DFT results

Formula & Method & Remark & Result \\
\hline
monolayer TiS$_{3}$/Pt(111) interface & r2SCAN+rVV10 with HSE06 band edges & this method failed a lab check: a barrier's change between two contacts, against spectra & barrier height Φ$_{Bn}$ 0.211 eV; barrier height Φ$_{Bp}$ 0.904 eV \\
C2/m Ta2Te3(20-1) on R-3m Sb2Te2Se(0001) & r2SCAN+rVV10 & this method failed a lab check: work of separation & work per unit area to separate the interface into two free surfaces 0.25 J/m² \\
Tl(0001) on SnO(001) & r2SCAN+rVV10 & this method failed a lab check: a work of adhesion's change between two substrates & reversible work per unit area to separate the interface into two free surfaces 0.43 J/m²; work of adhesion W$_{ad}$ (at most 2γ_metal) 0.43 J/m²; wetting angle θ 95 degrees \\
Pt$_{2}$Si(101) [I4/mmm]/ZrSe$_{3}$(001) [P2$_{1}$/m] interface & r2SCAN+rVV10 & this method failed a lab check: work of separation & work per unit area to separate the interface into two free surfaces 0.94 J/m² \\
a-ZrO$_{2}$ with a crystalline Ir$_{3}$Nb metal gate, with 4.5 O/nm² at the interface & r²SCAN & a learned potential made the glass; this method failed its lab check & gate electrode EWF 4.793 eV \\
Cr$_{2}$AlC(0001) [P6$_{3}$/mmc]/Cu$_{2}$CdGeTe$_{4}$(110) [I$\bar{4}$2m] interface & r2SCAN+rVV10 & - & minimum distance across the interface d$_{min}$ 2.47 Å; interfacial dipole energy -0.04 eV \\
Bi$_{2}$Se$_{3}$(0001) [R$\bar{3}$m]/Si(111) [Fd$\bar{3}$m] interface & r2SCAN+rVV10 & - & minimum distance across the interface d$_{min}$ 2.31 Å \\
a-Al$_{2}$O$_{3}$ with a largely disordered AlIr metal gate, with 4.5 O/nm² at the interface & r2SCAN with HSE06 band edges & a learned potential made the glass; doubtful & barrier height Φ$_{Bp}$ 3.771 eV \\
ZnGeAs$_{2}$(110) [I$\bar{4}$2d] covered by AlGaAs$_{2}$(112) [P$\bar{4}$m2] [zincblende (110)], coincidence cell 2 & r2SCAN+rVV10 with dielectric-dependent hybrid r2SCAN band edges & not checked against measurements & barrier height for holes going from the film to the substrate -0.42 eV; barrier height for electrons going from the substrate to the film 0.46 eV \\
ZrAl$_{3}$(001) [I4/mmm]/ScSi(001) [Cmcm] interface & r2SCAN+rVV10 & - & work per unit area to separate the interface into two free surfaces 2.30 J/m²; minimum distance across the interface d$_{min}$ 2.60 Å; Φ(film) − Φ(substrate) 0.52 eV \\
TiAl$_{3}$(112) [I4/mmm]/NiSi$_{2}$(110) [Fm$\bar{3}$m] interface & r2SCAN+rVV10 & - & work per unit area to separate the interface into two free surfaces 2.72 J/m²; minimum distance across the interface d$_{min}$ 2.46 Å; Φ(film) − Φ(substrate) -0.48 eV \\
La$_{2}$SiO$_{5}$(10$\bar{1}$) [P2$_{1}$/c] covered by Sc$_{2}$Te$_{3}$(001) [Fddd] & r2SCAN+rVV10 with HSE06 band edges & - & barrier height for holes going from the film to the substrate 3.56 eV; barrier height for electrons going from the substrate to the film -2.35 eV \\
TiC/GaN(10$\bar{1}$0) Schottky contact & r²SCAN & - & interfacial energy per unit area (γ$_{int}$) 0.49 J/m² \\
CdSnAs$_{2}$(100) [I$\bar{4}$2d] covered by CdSe(100) [F$\bar{4}$3m], coincidence cell 3 & r2SCAN+rVV10 & not checked against measurements & barrier height for holes going from the film to the substrate -1.07 eV; barrier height for electrons going from the substrate to the film -0.15 eV \\
InSe on WSe2 & r2SCAN+rVV10 with HSE06 band edges & this method failed a lab check: barrier for holes & barrier height for holes going from the bottom layer to the top layer 1.190 eV \\
NiAl(110) on Sc$_{2}$O$_{3}$(110) & r2SCAN+rVV10 & this method failed a lab check: a work of adhesion's change between two substrates & reversible work per unit area to separate the interface into two free surfaces 1.11 J/m²; work of adhesion W$_{ad}$ (at most 2γ_metal) 1.11 J/m²; wetting angle θ 117 degrees \\
ZnSnP$_{2}$(100) [I$\bar{4}$2d]/CdSnP$_{2}$(100) [I$\bar{4}$2d] interface, coincidence cell 2 & r2SCAN+rVV10 & - & closest atomic contact across the interface 2.42 Å \\
Pm-3m MgAu(100) on C2/m MgMoO4(110) & r2SCAN+rVV10 & this method failed a lab check: work of separation & work per unit area to separate the interface into two free surfaces 1.19 J/m² \\
Ga$_{0.1875}$In$_{0.8125}$As/GaSb$_{0.6875}$As$_{0.3125}$ interface grown on In$_{0.6875}$Ga$_{0.3125}$As(001) & HSE06 with spin–orbit coupling & - & barrier height for electrons going from the first layer to the second layer 0.649 eV; barrier height for holes going from the first layer to the second layer -0.443 eV; calculated bandgap of the first layer 0.409 eV; calculated bandgap of the second layer 0.615 eV \\
ErAu$_{2}$/diamond(001) Schottky contact & r2SCAN with HSE06 band edges & this method failed its lab check; 4f levels left out & barrier height Φ$_{Bn}$ 4.76 eV; barrier height Φ$_{Bp}$ 0.54 eV \\
monolayer ZrS$_{2}$/RhTe$_{2}$ interface & r2SCAN+rVV10 & - & work of separation without relaxation 0.282 J/m²; vertical distance between the monolayer and the surface 3.28 Å; contact work function 5.169 eV; ΔE$_{vac}$ on adding the sheet 0.186 eV \\
monolayer MoSe$_{2}$–a-Si$_{0.8}$Al$_{0.2}$O$_{1.9}$ interface & r2SCAN with hybrid band edges & a learned potential made the glass; this method failed its lab check & barrier height for electrons going from the semiconductor to the insulator 2.297 eV; barrier height for holes going from the semiconductor to the insulator 4.881 eV \\
3C-SiC–a-Al$_{2}$Zr$_{2}$O$_{7}$ interface & r²SCAN & a learned potential made the glass; this method failed its lab check & density of the dielectric 4.207 g/cm^3; ion-clamped dielectric constant of the insulator 3.596 \\
Pt5Ga3 on CdZnTe2(110) & r2SCAN with HSE06 band edges & this method failed its lab check & barrier height Φ$_{Bn}$ 0.57 eV; barrier height Φ$_{Bp}$ 0.90 eV \\